| formula | space group | system | method | remark | result |
|---|---|---|---|---|---|
| Ag2CuTaTe4 | P-42m | at 1.5 GPa | DFT (PBEsol) | - | lowest optical phonon at the zone centre (negative if imaginary) 38.83 cm⁻¹; mean electronic relative permittivity 9.047; long-wavelength refractive index (mean over directions) 3.008 |
| CsH₄KRb₂ | P4/mmm, no. 123 | -4.5% isotropic strain within the (001) plane | PBEsol+D3(BJ) | - | lowest optical phonon at the zone centre (negative if imaginary) -33.25 cm⁻¹ |
| CdHgS₄Zn₂ | P4̄2m, no. 111 | - | vdW-DF-cx | doubtful: the differences between the cells may be largely numerical noise or rounding | lowest optical phonon at the zone centre (negative if imaginary) 36.08 cm⁻¹ |
| BeBi₄CdSi₂ | I4̄, no. 82 | - | r2SCAN meta-GGA | - | lowest optical phonon at the zone centre (negative if imaginary) 36.27 cm⁻¹ |
| InMgPt₂ | P4/mmm, no. 123 | - | HSE06 hybrid DFT | - | lowest optical phonon at the zone centre (negative if imaginary) 90.29 cm⁻¹ |
| Ba₂HfO₆Zr | Fm3̄m, no. 225 | under biaxial strain of -3% in the (001) plane, other dimensions fixed | DFT (PBEsol) | - | lowest optical phonon at the zone centre (negative if imaginary) -129.2 cm⁻¹ |
| gamma′-AlPt₃ | - | - | EAM (force field) | - | lowest optical phonon at the zone centre (negative if imaginary) 93.15 cm⁻¹ |
| LaO₈V₂Y | I4̄, no. 82 | under biaxial strain of -3% in the (100) plane, other dimensions fixed | r2SCAN meta-GGA | - | lowest optical phonon at the zone centre (negative if imaginary) 108.8 cm⁻¹; mean electronic relative permittivity 4.708; long-wavelength refractive index (mean over directions) 2.170 |
| HfPd₃ | Pm3̄m, no. 221 | - | HSEsol | - | lowest optical phonon at the zone centre (negative if imaginary) 112.2 cm⁻¹ |
| Ag₂MgPbSe₄ | I4̄2m, no. 121 | - | MACE-MPA-0 (machine-learned potential) | - | lowest optical phonon at the zone centre (negative if imaginary) 32.56 cm⁻¹ |
| L12 TiPt3 | Pm-3m | +2% uniaxial strain along [111], other dimensions held | EAM (force field) | - | lowest optical phonon at the zone centre (negative if imaginary) 80.50 cm⁻¹ |
| Co₃IrZr₂ | R3̄m, no. 166 | - | r2SCAN meta-GGA | - | lowest optical phonon at the zone centre (negative if imaginary) 69.28 cm⁻¹ |
| AuGeSb | P3m1 | - | PET-OMat-S (machine-learned potential) | doubtful: it relaxed to a cell whose proportions differ from the given one's by over 8% | lowest optical phonon at the zone centre (negative if imaginary) 62.75 cm⁻¹ |
| ClPSr₂ | R3̄m, no. 166 | - | PET-OMat-S (machine-learned potential) | - | lowest optical phonon at the zone centre (negative if imaginary) 77.06 cm⁻¹ |
| HgMg₂S₄Zn | P3m1, no. 156 | pressurized to 1 GPa | DFT (PBEsol) | - | lowest optical phonon at the zone centre (negative if imaginary) 27.62 cm⁻¹ |
| CaP₂Sn | I4̄2d, no. 122 | - | HSE06 hybrid DFT | - | lowest optical phonon at the zone centre (negative if imaginary) 80.37 cm⁻¹ |